First-principles data

According to DFT (PBE), the (11-20) surface of wurtzite SiGe (space group P63mc) (9.9 Å film, hydrogen-capped) has a surface energy γ relative to the bulk crystal and gas-phase H$_2$ of 0.229 J m-2. At the rSCAN level, the (001) face of diamond-cubic germanium (space group Fd$\bar{3}$m) (21.3 Å film, hydrogen-capped) (remark: doubtful: it includes the strain energy of another functional's geometry) shows a surface energy γ relative to the bulk crystal and gas-phase H$_2$ of 0.630 J m-2.